First-principles data

| Crystal | Symmetry | Functional | Result |
|---|---|---|---|
| C1 Cl18 Na1 W6 | P1, #1 | r2SCAN+U+rVV10 | first-order pressure coefficient of the electronic gap -31.5 meV/GPa; calculated V(dE_g/dV) 0.55 eV; calculated slope of the minimum direct gap vs. ln(V/V0) 0.41 eV; volume dependence of the magnetic moment, ∂ln m/∂ln V 0.36; bulk modulus 17.3 GPa |
| Ga5 Li1 Rh1 | P4/mmm, #123 | r2SCAN | lightness in the CIE L*a*b* color space 85; colour parameter a* -3; b* 5; chroma C* 5 |
| AcPdGa | P-6m2 | r2SCAN | lightness in the CIE L*a*b* color space 84; colour parameter a* -4; b* 24; chroma C* 24 |
| Al1 O6 Pa1 V1 | P312, #149 | r2SCAN shifted to the HSE06 gap | long-wavelength limit of the optical refractive index n∞ 2.15; high-frequency relative permittivity 4.60; real part of the complex refractive index at 589 nm 2.22; zero-frequency electronic birefringence Δn(0) 0.042; birefringence value (Δn) at λ = 589 nm 0.046; Abbe no. 16 |
| Mn2RhSi | I-4m2 | r2SCAN | number of 3d electrons per manganese atom in filled states 5.7; DOS-weighted average of E − EF over occupied Mn 3d states -3.23 eV; number of 4d electrons per rhodium atom in filled states 8.4; DOS-weighted average of E − EF over occupied Rh 4d states -3.41 eV; number of 3p electrons per silicon atom in filled states 3.2; DOS-weighted average of E − EF over occupied Si 3p states -4.48 eV |
| Cd1 Cu1 F6 Rb2 | Cmmm, #65 | r2SCAN+U | ⟨q_Bader⟩(Rb) 0.91 e; ⟨q_Bader⟩(Cu) 1.45 e; ⟨q_Bader⟩(Cd) 1.50 e; ⟨q_Bader⟩(F) -0.79 e |
| Li1 O4 Os1 Rb1 | I4̄, #82 | r2SCAN | electron mass m* in the basal (ab) plane 7.9 m0; electron effective mass along [001] 11 m0 |
| In1 S5 Sr2 Y1 | Cmc2₁, #36 | r2SCAN | V/N 24.5 Å3/atom |